Simulation summary

Formula	Case	Method	Remark	Result
neutral Zn atom interacting with a neutral La atom in vacuum	lowest-lying state found, measured from the free-atom dissociation limit	scalar-relativistic CCSD(T)	not checked against measurements	interaction energy at a separation of 0.4 Å 4697.9 eV; interaction energy at a separation of 0.45 Å 3287.7 eV; interaction energy at a separation of 0.5 Å 2364.0 eV; interaction energy at a separation of 0.6 Å 1318.1 eV; interaction energy at a separation of 0.7 Å 776.1 eV; interaction energy at a separation of 0.8 Å 462.3 eV
neutral P atom interacting with a neutral Mo atom in vacuum	lowest-lying state found, measured from the free-atom dissociation limit	scalar-relativistic LDA	not checked against measurements	interaction energy at a separation of 1.8 Å -3.189 eV; interaction energy at a separation of 2 Å -4.635 eV
neutral Li atom interacting with a neutral Hg atom in vacuum	lowest-lying state found, measured from the free-atom dissociation limit	scalar-relativistic ωB97M-V	not checked against measurements	interaction energy at a separation of 1.5 Å 6.108 eV; interaction energy at a separation of 1.6 Å 4.341 eV; interaction energy at a separation of 1.8 Å 2.239 eV; interaction energy at a separation of 2 Å 1.027 eV; interaction energy at a separation of 2.2 Å 0.377 eV; interaction energy at a separation of 2.4 Å 0.053 eV
an isolated pair of neutral Ti and Pd atoms	lowest electronic state found, relative to the separate atoms	scalar-relativistic ωB97M-V	not checked against measurements	interaction energy at a separation of 2 Å -1.074 eV